r2SCAN+rVV10 predicts that P substituting for Bi in Cs2AuBi (space group Cmcm) (1 in 8) has a substitution energy of -0.10 eV.
r2SCAN meta-GGA predicts that Zr3TiTa4Ge4 (space group Amm2) has a computed band gap E_g of 0.00 eV.
HSE06 hybrid DFT gives the (010) surface of BiMnSe3 (space group P21/m) (7.3 Å film) (remark: doubtful: it includes the strain energy of another functional's geometry) a surface formation energy of 0.24 J/m2.
r2SCAN meta-GGA gives the ordered Hf0.5Ti0.5NiSi (11-20) surface (space group R3m) (4.0 Å slab) a ⟨d_NN⟩ of 2.295 angstrom, a geometric slab thickness excluding atomic radii of 1.958 angstrom and a minimum interatomic distance of 2.204 angstrom.
HSE06 hybrid DFT gives NbRhAl2 (space group Cmmm) a volume per atom of 14.8 Å³/atom.
HSE06 hybrid DFT predicts that the GeN2Sr (001) surface (space group P21/c) (13.1 Å slab) has a VBM depth below vacuum of 3.81 eV.
r2SCAN meta-GGA gives Pb3SeSnTe3 (space group P4mm) an a of 4.540 angstrom and a cell parameter along the c axis of 12.95 angstrom.
GGA-PBEsol gives a (100)-oriented surface of Fe-Zn-Ga compound Fe4ZnGa (space group C2/m) (10.5 Å slab) a ⟨d_NN⟩ of 2.379 angstrom, a geometric slab thickness excluding atomic radii of 8.935 angstrom and a minimum interatomic distance of 2.296 angstrom.
r2SCAN+SOC predicts that a (001)-oriented surface of V-Mo compound VMo2 (space group I4/mmm) (4.6 Å slab) has a surface formation energy of 3.58 J/m2.
GGA-PBEsol predicts that the AsGa3NSb (100) surface (space group Imm2) (3.7 Å slab) has a near-Fermi-level density of states (DOS, window half-width ≈ 0.2 eV) of 0.147 states/eV per atom.
N12 predicts that a (110)-oriented surface of Fe-Ni-Ga compound Fe2NiGa (space group F-43m) (8.0 Å slab) has a net spin moment of 1.22 μB/atom.
r2SCAN meta-GGA gives Al2Ga2N3P (space group Cmm2) a volume per atom of 13.0 Å³/atom.
OFR2 gives the Te_I defect in ISSb (space group C2/m) (1-in-12 replacement) (remark: doubtful: it includes the strain energy of another functional's geometry) a substitution energy of 1.60 eV.
GGA-PBEsol predicts that a (100)-oriented surface of scandium cobalt carbide ScCoC2 (space group P4/nmm) (15.0 Å slab) has a near-Fermi-level density of states (DOS, window half-width ≈ 0.2 eV) of 0.248 states/eV per atom.
GGA-PBEsol gives the Pb_Ta defect in hexagonal NTa2 (space group P-31m) (1-in-18 replacement) a near-Fermi-level density of states (DOS, window half-width ≈ 0.4 eV) of 0.381 states/eV per atom.
r2SCAN meta-GGA predicts that the copper nickel antimonide Cu5NiSb2 (space group I4/mmm) has a volume per atom of 14.1 Å³/atom.
HISS gives the Pb3SeTe2 (010) surface (space group C2/c) (6.7 Å slab) a computed minimum direct energy gap of 0.570 eV.
r2SCAN+SOC gives the ordered ScTe0.5S0.5 (11-20) surface (space group P63/mmc) (3.8 Å slab) a work function φ of 3.77 eV.
optB88-vdW gives the (110) surface of Y3PdAg2 (space group P4/mmm) (7.5 Å film) (remark: doubtful: it includes the strain energy of another functional's geometry) a surface formation energy of 1.16 J/m2.
DFT-LDA gives In substituting for Zn (site 1 of 2) in AgZn2Ga (space group R3m) (25% In) a near-Fermi-level density of states (DOS, window half-width ≈ 0.4 eV) of 0.303 states/eV per atom.
GGA-PBEsol predicts that the V_Fe^0 defect in barium iron cobalt phosphide BaFeCoP2 (space group I-4m2) (periodic cell with 25 atoms) has a near-Fermi-level density of states (DOS, window half-width ≈ 0.4 eV) of 0.569 states/eV per atom.
HSE06 hybrid DFT predicts that the Cs2F4O2Te (010) surface (space group C2/m) (6.3 Å slab) has a VBM depth below vacuum of 6.82 eV.
rVV10 gives a freestanding sheet of ordered GaTe0.5S0.5 (space group P63mc) (1-layer slab) an average electron effective mass of 0.19 m0.
SevenNet-l3i5 (machine-learned potential) predicts that the In_Sn defect in Ti-Co-Sn compound Ti4CoSn (space group P4/mcc) (1-in-4 replacement) has a substitution energy of 0.10 eV.